Calculated properties

At the DFT-r2SCAN level, rhombohedral CdN₃O₆Rb (R3) (remark: signs depend on the cell's orientation) shows an electrons' part of the Pockels coefficient (r33) of 3.84 pm/V, an electrons' part of the Pockels coefficient (r13) of 1.36 pm/V, an electrons' part of the Pockels coefficient (r51) of 1.36 pm/V, an electrons' part of the Pockels coefficient (r41) of 0.00 pm/V, an electrons' part of the Pockels coefficient (r11) of -0.15 pm/V and an electrons' part of the Pockels coefficient (r22) of 0.16 pm/V. According to r²SCAN+SOC, holes in ZrIrBi (F-43m) (remark: The undoped crystal's own electrons and holes change the coefficient by 10 μV/K or more up to 10¹⁸ per cm³ at 600 K and up to 10¹⁹ at 900 K, and the second set's often at heavier doping and lower temperature too. Those values, of which some even have their sign reversed, hang on the gap, and on giving electrons and holes the same relaxation time. HSE06 gives these bands a gap of 0.77 eV) has a highest power factor over relaxation time (300 K) of 13 ×10¹⁰ W/(m K² s), a highest power factor over relaxation time (600 K) of 39 ×10¹⁰ W/(m K² s) and a highest power factor over relaxation time (900 K) of 71 ×10¹⁰ W/(m K² s).